| formula | symmetry | system | method | result |
|---|---|---|---|---|
| CuNi3 | No. 44 | - | DFT (PBEsol) | magnetic moment 0.37 μ_B/atom |
| (11-20) PdCo6 surface | No. 166 | 3.8 Å slab | DFT (r2SCAN) | vacuum work function 4.34 eV |
| (110) Cd2SPo surface | No. 122 | 4.4 Å slab | MS0 | E_vac − E_VBM 5.53 eV |
| Ga3ZnHf3 | No. 12 | Cd incorporated on the Ga sublattice (next to 1 Ga, 5 Hf and 3 Zn), 1 out of 18 | DFT (PBEsol) | average DOS within approximately ±0.4 eV of the Fermi level 0.507 states/eV per atom |